Q: What does B3LYP-D4/C-PCM give for the second intermediate in the aqueous cleavage of the Ga-P bond of Ga(OH)2(H2O)-PH2 (a cluster model of GaP) by H3PO4 (no further explicit waters, etchant at 1 mol/L, a path on which the metal first binds the new group; at this point: with the bond whole and a new group other than water on the metal)?
A: The Ga-P distance (bond to the leaving group) is 2.391 Å.